Relaxed structures from a DFT study of Ni on Ga's site at the As core of the 30° Shockley partial in GaAs (F-43m)

They can include metastable forms and reference structures, such as a clean host or a free molecule. Learned potentials proposed many of the starting structures, and made any amorphous part.

The defect in the dipole's cell (As288Ga287Ni, charge +1, net moment 0.7 μB), relaxed in r2SCAN:
576
Lattice="21.4436 -19.6645 0.9696 20.3312 19.6645 -0.8532 0 0 16.0337" pbc="T T T"
As 12.493 9.391 -0.371
Ga 28.72 10.224 -0.283
As 17.181 6.116 -0.195
As 24.148 6.121 -0.155
Ga 19.504 6.931 -0.16
Ga 26.454 6.936 -0.206
As 19.484 9.387 -0.169
As 26.424 9.388 -0.208
Ga 14.825 10.204 -0.242
Ga 21.801 10.203 -0.162
As 14.855 12.668 -0.211
Ga 24.214 3.668 -0.102
As 21.807 12.66 -0.124
Ga 17.186 13.482 -0.137
Ga 24.118 13.48 -0.149
As 24.146 15.935 -0.069
As 17.254 15.94 -0.047
Ga 19.585 16.775 -0.02
Ga 26.863 -2.862 0.234
Ga 12.983 -2.934 0.318
As 31.644 -3.59 0.392
Ga 10.72 -6.298 0.477
Ga 31.625 -6.074 0.491
As 10.748 -3.889 0.495
As 8.388 -7.006 0.605
Ga 6.11 -2.89 0.735
Ga 34 -2.813 0.859
As 6.17 -0.42 0.869
Ga 3.922 0.444 0.965
As 41.228 -0.425 1.102
Ga 38.937 0.411 1.165
As 4.221 2.886 1.204
As 34.165 -0.37 1.285
Ga 6.582 3.688 1.268
As 6.639 6.143 1.364
Ga 34.489 3.748 1.508
As 34.526 6.19 1.542
Ga 8.994 6.899 1.534
Ga 11.329 10.242 1.607
As 11.419 2.776 1.66
As 32.19 2.993 1.677
As 13.682 6.115 1.707
Ga 29.906 6.996 1.675
As 29.889 9.436 1.698
Ga 13.726 3.655 1.777
Ga 27.678 3.676 1.849
As 27.62 6.133 1.79
Ga 16.008 6.935 1.795
Ga 22.984 6.93 1.848
As 15.998 9.394 1.777
As 22.956 9.385 1.84
Ga 18.322 10.207 1.832
Ga 25.266 10.198 1.805
As 25.26 12.65 1.839
As 9.568 -0.632 1.851
As 18.414 2.85 1.894
As 25.38 2.853 1.906
Ga 20.731 3.663 1.91
As 20.67 6.117 1.854
As 18.34 12.666 1.87
Ga 20.66 13.485 1.891
As 23.215 -0.422 2.041
As 30.045 -0.412 1.952
Ga 18.529 0.401 2.038
Ga 25.518 0.4 2.005
As 20.714 15.943 1.978
Ga 23.031 16.776 1.962
As 16.213 -0.424 2.067
Ga 11.767 0.358 2.067
As 18.731 -16.788 2.212
Ga 21.043 -15.957 2.176
As 21.042 -3.686 2.188
Ga 16.4 -2.871 2.214
Ga 23.355 -2.873 2.188
As 21.108 -13.502 2.255
Ga 16.498 -12.668 2.317
Ga 23.429 -12.684 2.261
As 16.502 -10.217 2.342
As 23.451 -10.228 2.29
Ga 18.812 -9.406 2.294
Ga 25.777 -9.416 2.33
As 18.789 -6.953 2.276
As 25.769 -6.958 2.304
Ga 21.102 -6.139 2.257
As 14.116 -3.715 2.332
As 28.054 -3.683 2.281
Ga 30.374 -2.826 2.319
Ga 14.152 -6.165 2.363
Ga 28.096 -6.141 2.374
Ga 9.556 -3.02 2.441
Ga 32.171 0.652 2.38
As 30.455 -10.28 2.47
Ga 11.873 -9.438 2.473
As 11.856 -6.994 2.503
As 32.794 -6.943 2.529
Ga 7.23 -6.203 2.626
As 7.249 -3.762 2.686
Ga 35.135 -6.157 2.751
As 35.192 -3.697 2.841
Ga 7.491 0.416 2.785
Ga 37.547 -2.894 2.934
As 2.847 -0.423 2.976
Ga 0.559 0.42 3.037
As 37.792 -0.439 3.15
Ga 35.508 0.365 3.252
As 7.792 2.831 3.262
As 35.617 2.855 3.464
Ga 10.174 3.571 3.589
As 10.166 6.059 3.582
Ga 33.377 6.991 3.566
As 12.495 9.399 3.64
Ga 31.083 3.846 3.691
As 31.049 6.261 3.683
Ga 12.492 6.922 3.686
Ga 28.734 10.223 3.724
As 14.919 2.847 3.828
As 28.84 2.858 3.841
As 17.184 6.121 3.816
Ga 26.461 6.945 3.8
As 19.487 9.391 3.839
As 26.429 9.397 3.799
Ga 14.825 10.214 3.769
Ga 21.804 10.207 3.848
As 14.848 12.679 3.801
As 21.909 2.851 3.924
Ga 17.243 3.666 3.883
Ga 24.214 3.666 3.903
As 24.154 6.121 3.85
Ga 19.506 6.934 3.851
As 21.816 12.665 3.884
Ga 17.179 13.485 3.877
Ga 24.129 13.485 3.86
As 24.182 15.945 3.937
As 19.74 -0.418 4.039
Ga 22.042 0.4 4.027
Ga 28.914 0.377 3.977
As 17.237 15.943 3.973
Ga 19.565 16.774 3.994
As 26.627 -0.425 4.052
Ga 15.052 0.403 4.076
As 22.185 -16.783 4.175
Ga 17.577 -15.962 4.233
Ga 24.514 -15.952 4.184
As 17.573 -3.689 4.216
As 24.531 -3.693 4.216
Ga 19.874 -2.869 4.18
Ga 26.851 -2.871 4.25
As 12.74 -0.442 4.207
As 17.639 -13.502 4.306
As 24.587 -13.498 4.268
Ga 19.95 -12.683 4.267
Ga 26.921 -12.685 4.328
As 19.966 -10.226 4.296
As 26.953 -10.224 4.347
Ga 22.283 -9.411 4.29
As 22.266 -6.956 4.271
Ga 17.629 -6.142 4.281
Ga 24.588 -6.147 4.293
Ga 12.942 -2.886 4.322
As 13.047 -10.238 4.445
Ga 15.348 -9.413 4.36
Ga 29.291 -9.42 4.449
As 15.326 -6.965 4.353
As 29.302 -6.943 4.401
As 31.662 -3.588 4.396
Ga 10.672 -6.145 4.503
Ga 31.632 -6.073 4.495
As 10.641 -3.67 4.527
As 8.383 -6.995 4.613
Ga 6.171 -2.904 4.735
As 6.41 -0.44 4.843
Ga 34.041 -2.85 4.852
Ga 4.09 0.418 4.95
Ga 32.255 0.647 4.865
As 41.161 -0.425 5.131
Ga 38.87 0.414 5.206
As 4.248 2.875 5.203
As 34.38 -0.435 5.28
Ga 6.597 3.68 5.26
As 6.647 6.14 5.363
Ga 34.509 3.754 5.487
Ga 8.99 6.925 5.546
As 32.227 2.973 5.641
As 34.533 6.195 5.551
Ga 11.33 10.252 5.617
As 11.384 2.782 5.702
As 13.675 6.11 5.723
Ga 29.901 7.005 5.714
As 29.888 9.441 5.72
Ga 13.721 3.646 5.8
Ga 27.669 3.681 5.827
As 27.614 6.137 5.799
Ga 16.006 6.932 5.805
As 15.997 9.392 5.783
As 22.959 9.386 5.848
Ga 18.323 10.205 5.839
Ga 25.268 10.197 5.815
As 30.242 -0.355 5.947
As 18.435 2.856 5.904
As 25.372 2.853 5.915
Ga 20.745 3.669 5.92
As 20.679 6.122 5.862
Ga 22.991 6.933 5.854
As 25.258 12.647 5.853
As 18.343 12.663 5.876
Ga 20.663 13.485 5.895
As 16.304 -0.423 6.047
Ga 18.593 0.407 6.031
Ga 25.477 0.398 6.039
As 20.72 15.943 5.977
Ga 23.036 16.78 5.957
As 23.183 -0.424 6.061
As 18.716 -16.787 6.224
Ga 21.032 -15.955 6.188
As 21.037 -3.686 6.201
Ga 16.411 -2.873 6.211
Ga 23.35 -2.874 6.199
As 21.104 -13.5 6.264
Ga 16.502 -12.663 6.326
Ga 23.424 -12.677 6.27
As 23.453 -10.221 6.297
Ga 18.812 -9.404 6.306
Ga 25.78 -9.407 6.34
As 18.786 -6.951 6.29
As 25.778 -6.949 6.311
Ga 21.099 -6.139 6.269
As 14.12 -3.708 6.306
As 28.078 -3.665 6.284
Ga 30.404 -2.79 6.316
Ga 11.633 0.387 6.283
As 16.501 -10.211 6.36
Ga 14.161 -6.159 6.36
Ga 28.109 -6.129 6.379
As 30.454 -10.264 6.482
Ga 11.876 -9.443 6.452
As 11.866 -7.004 6.452
As 32.792 -6.936 6.541
Ga 7.23 -6.212 6.642
Ga 9.529 -3.003 6.647
As 7.23 -3.771 6.729
Ga 35.131 -6.152 6.772
As 35.178 -3.691 6.878
As 2.874 -0.417 6.925
Ga 37.528 -2.88 6.956
Ga 0.585 0.421 6.999
Ga 7.359 0.436 6.964
As 37.711 -0.419 7.206
As 9.527 -0.609 7.277
Ga 35.412 0.441 7.34
As 7.758 2.857 7.286
As 35.599 2.9 7.484
Ga 10.151 3.605 7.618
As 10.155 6.083 7.593
Ga 33.371 6.997 7.575
As 12.495 9.406 7.648
Ga 31.085 3.729 7.678
As 31.069 6.182 7.683
Ga 12.489 6.933 7.697
Ga 28.723 10.227 7.736
As 14.948 2.854 7.837
As 28.812 2.883 7.839
As 17.195 6.133 7.824
Ga 26.456 6.937 7.812
As 19.489 9.395 7.848
As 26.426 9.389 7.809
Ga 14.829 10.213 7.777
As 14.857 12.675 7.807
Ga 28.998 0.437 7.911
As 21.911 2.851 7.938
Ga 17.259 3.681 7.888
Ga 24.216 3.669 7.915
As 24.15 6.122 7.862
Ga 19.514 6.941 7.859
Ga 21.805 10.207 7.856
As 21.808 12.663 7.894
Ga 17.188 13.486 7.881
Ga 24.118 13.479 7.869
As 24.143 15.934 7.948
As 26.696 -0.412 8.027
As 17.256 15.943 7.971
Ga 19.586 16.777 7.999
As 19.728 -0.415 8.07
Ga 15.217 0.415 8.054
Ga 22.028 0.399 8.054
As 22.192 -16.783 8.174
Ga 17.578 -15.959 8.248
Ga 24.521 -15.954 8.181
As 17.562 -3.685 8.23
As 24.541 -3.684 8.221
Ga 19.867 -2.866 8.193
Ga 26.863 -2.862 8.249
As 12.972 -0.446 8.181
As 17.64 -13.501 8.316
As 24.589 -13.499 8.268
Ga 19.951 -12.682 8.277
Ga 26.924 -12.693 8.331
As 19.971 -10.225 8.304
Ga 22.287 -9.409 8.299
As 22.273 -6.953 8.277
Ga 17.619 -6.137 8.294
Ga 24.594 -6.14 8.299
Ga 12.992 -2.904 8.326
As 26.953 -10.229 8.354
Ga 15.334 -9.4 8.374
As 15.308 -6.943 8.373
As 29.297 -6.94 8.414
As 31.645 -3.589 8.409
As 13.027 -10.216 8.458
Ga 29.288 -9.416 8.461
Ga 10.731 -6.296 8.501
Ga 31.626 -6.072 8.508
As 10.762 -3.888 8.517
As 8.394 -7.004 8.622
Ga 6.107 -2.897 8.749
Ga 34.001 -2.812 8.876
As 6.152 -0.425 8.894
Ga 3.912 0.445 8.992
As 41.23 -0.424 9.123
Ga 38.938 0.411 9.184
As 4.22 2.887 9.219
As 34.166 -0.37 9.302
Ga 6.582 3.689 9.281
As 6.636 6.146 9.381
Ga 34.489 3.747 9.525
As 34.527 6.189 9.56
Ga 8.984 6.924 9.565
Ga 11.329 10.249 9.628
As 11.423 2.819 9.684
As 32.19 2.992 9.694
As 13.688 6.132 9.726
Ga 29.908 7.001 9.694
As 29.892 9.442 9.718
As 9.607 -0.604 9.808
Ga 13.74 3.676 9.798
As 27.622 6.137 9.808
Ga 16.015 6.945 9.812
As 16.001 9.402 9.795
Ga 18.326 10.213 9.849
Ga 25.272 10.205 9.822
As 18.432 2.859 9.917
As 25.381 2.855 9.924
Ga 20.744 3.672 9.93
Ga 27.679 3.679 9.867
As 20.678 6.125 9.873
Ga 22.991 6.937 9.866
As 22.962 9.391 9.857
As 18.343 12.67 9.889
As 25.267 12.657 9.856
Ga 20.663 13.488 9.909
As 30.043 -0.411 9.969
Ga 25.52 0.401 10.022
As 20.718 15.945 9.997
Ga 23.035 16.778 9.981
As 16.293 -0.414 10.105
As 23.218 -0.42 10.059
Ga 11.799 0.421 10.143
Ga 18.584 0.412 10.074
As 18.73 -16.789 10.229
Ga 21.042 -15.957 10.193
As 21.045 -3.685 10.205
Ga 16.411 -2.863 10.235
Ga 23.358 -2.872 10.205
As 21.108 -13.502 10.271
Ga 16.498 -12.668 10.334
Ga 23.429 -12.683 10.278
As 23.452 -10.227 10.306
Ga 18.813 -9.405 10.311
Ga 25.777 -9.414 10.347
As 18.791 -6.952 10.293
As 25.769 -6.957 10.32
Ga 21.104 -6.139 10.274
As 28.053 -3.682 10.297
Ga 30.374 -2.825 10.335
As 16.503 -10.217 10.359
Ga 14.149 -6.127 10.392
Ga 28.096 -6.139 10.391
As 14.108 -3.66 10.363
Ga 9.565 -2.99 10.447
Ga 32.17 0.651 10.396
As 30.451 -10.263 10.495
Ga 11.876 -9.429 10.495
As 11.861 -6.983 10.529
As 32.795 -6.938 10.548
Ga 7.239 -6.192 10.64
As 7.26 -3.748 10.699
Ga 35.136 -6.155 10.77
Ga 7.508 0.422 10.78
As 35.193 -3.695 10.859
Ga 37.548 -2.893 10.953
As 2.847 -0.422 11.004
Ga 0.559 0.421 11.06
As 37.792 -0.438 11.169
Ga 35.508 0.365 11.269
As 7.799 2.837 11.267
As 35.617 2.855 11.481
Ga 10.184 3.571 11.634
As 10.163 6.062 11.6
Ga 33.379 6.992 11.584
Ga 31.084 3.846 11.708
As 31.05 6.261 11.7
Ga 12.486 6.921 11.706
As 12.494 9.399 11.659
Ga 28.74 10.237 11.743
As 14.93 2.857 11.841
As 17.189 6.127 11.833
Ga 26.465 6.952 11.818
As 26.435 9.406 11.816
Ga 14.824 10.213 11.787
As 14.848 12.678 11.819
As 21.915 2.854 11.945
As 28.841 2.86 11.859
Ga 17.251 3.676 11.901
Ga 24.219 3.671 11.923
As 24.159 6.127 11.868
Ga 19.51 6.94 11.87
As 19.49 9.395 11.856
Ga 21.808 10.212 11.866
As 21.821 12.67 11.901
Ga 17.179 13.484 11.895
Ga 24.136 13.492 11.877
Ga 28.914 0.378 11.994
As 17.238 15.942 11.991
As 24.195 15.952 11.954
Ga 19.566 16.773 12.012
As 19.764 -0.417 12.074
As 26.627 -0.424 12.07
Ga 15.071 0.413 12.067
Ga 22.059 0.402 12.055
As 22.185 -16.782 12.191
Ga 17.578 -15.963 12.249
Ga 24.514 -15.951 12.2
As 17.579 -3.689 12.235
As 24.532 -3.692 12.234
Ga 19.88 -2.869 12.2
As 17.64 -13.504 12.321
As 24.586 -13.497 12.285
Ga 19.951 -12.683 12.283
Ga 26.919 -12.684 12.346
As 19.967 -10.226 12.312
Ga 22.284 -9.411 12.307
As 22.268 -6.956 12.288
Ga 17.634 -6.14 12.299
Ga 24.589 -6.146 12.31
Ga 26.851 -2.87 12.267
As 12.737 -0.311 12.329
As 26.952 -10.223 12.365
Ga 15.349 -9.408 12.374
As 15.328 -6.958 12.366
As 29.3 -6.937 12.422
As 31.661 -3.587 12.414
Ga 12.937 -2.795 12.369
As 13.049 -10.236 12.463
Ga 29.288 -9.412 12.472
Ga 10.678 -6.111 12.522
Ga 31.631 -6.071 12.514
As 10.648 -3.622 12.545
As 8.393 -6.975 12.631
Ga 6.185 -2.891 12.753
Ga 34.041 -2.85 12.869
As 6.447 -0.431 12.858
Ga 32.254 0.646 12.881
Ga 4.112 0.419 12.968
As 41.159 -0.425 13.151
Ga 38.869 0.414 13.225
As 4.251 2.876 13.217
As 34.379 -0.435 13.297
Ga 6.599 3.678 13.267
As 6.649 6.139 13.378
Ga 34.51 3.752 13.503
As 34.535 6.193 13.568
Ga 8.994 6.918 13.566
Ga 11.329 10.249 13.635
As 11.334 2.583 13.669
As 32.228 2.972 13.658
As 13.649 6.062 13.733
Ga 29.902 7.006 13.73
As 29.889 9.445 13.736
Ga 13.652 3.573 13.798
Ga 27.67 3.682 13.845
As 27.616 6.139 13.816
Ga 15.985 6.904 13.819
As 15.986 9.372 13.8
Ga 25.276 10.211 13.831
As 18.433 2.855 13.922
As 25.374 2.854 13.933
Ga 20.745 3.67 13.937
As 20.68 6.124 13.879
Ga 22.994 6.938 13.871
As 22.965 9.394 13.865
Ga 18.315 10.194 13.856
As 18.34 12.655 13.892
As 25.274 12.667 13.869
Ga 20.661 13.481 13.912
As 30.242 -0.355 13.964
As 20.722 15.94 13.993
Ga 23.04 16.78 13.972
As 16.295 -0.423 14.055
As 23.19 -0.424 14.087
Ga 18.587 0.406 14.052
Ga 25.481 0.399 14.061
As 18.717 -16.787 14.241
Ga 21.033 -15.955 14.205
As 21.04 -3.687 14.22
Ga 16.408 -2.873 14.226
Ga 23.352 -2.874 14.218
As 21.103 -13.5 14.281
Ga 16.504 -12.664 14.34
Ga 23.424 -12.677 14.288
As 23.452 -10.221 14.315
Ga 18.814 -9.404 14.322
As 18.789 -6.952 14.308
As 25.777 -6.949 14.329
Ga 21.101 -6.14 14.286
As 14.116 -3.703 14.319
As 28.077 -3.663 14.303
Ga 30.403 -2.789 14.334
Ni 11.563 0.291 14.268
As 16.504 -10.214 14.371
Ga 25.78 -9.408 14.358
Ga 14.16 -6.156 14.369
Ga 28.107 -6.126 14.399
As 30.453 -10.267 14.501
Ga 11.876 -9.438 14.466
As 11.864 -6.995 14.465
As 32.791 -6.938 14.559
Ga 7.249 -6.178 14.66
Ga 9.566 -2.906 14.666
Ga 35.13 -6.153 14.789
As 7.265 -3.725 14.751
As 35.177 -3.692 14.895
As 2.88 -0.417 14.936
Ga 37.527 -2.881 14.973
Ga 0.589 0.422 15.014
Ga 7.409 0.442 14.984
As 37.709 -0.42 15.223
As 7.75 2.863 15.301
As 9.652 -0.487 15.358
Ga 35.411 0.441 15.357
As 35.6 2.9 15.501
Ga 10.167 3.526 15.591
As 10.164 6.033 15.593
Ga 33.371 6.996 15.59
Ga 31.086 3.728 15.694
As 31.069 6.181 15.698
Ga 12.482 6.913 15.707
As 14.912 2.83 15.837
Ga 29 0.437 15.929
As 28.813 2.883 15.856
Ga 17.233 3.662 15.898
As 26.699 -0.412 16.047
Ga 15.111 0.386 16.018
As 21.908 2.849 15.955
As 12.839 -0.503 16.068
As 19.716 -0.419 16.09
Ga 22.02 0.397 16.074
As 22.195 -16.783 16.191
Ga 24.525 -15.954 16.197
As 17.559 -3.686 16.245
As 24.542 -3.685 16.24
Ga 19.863 -2.87 16.209
Ga 17.578 -15.958 16.265
As 17.639 -13.5 16.333
As 24.59 -13.499 16.285
Ga 19.951 -12.682 16.295
Ga 26.925 -12.697 16.346
As 19.97 -10.225 16.322
Ga 22.287 -9.409 16.317
As 22.273 -6.954 16.296
Ga 17.619 -6.139 16.31
Ga 24.594 -6.141 16.317
As 26.953 -10.232 16.371
Ga 15.337 -9.408 16.383
As 15.311 -6.956 16.377
As 29.297 -6.943 16.431
As 13.028 -10.218 16.471
Ga 29.288 -9.419 16.479
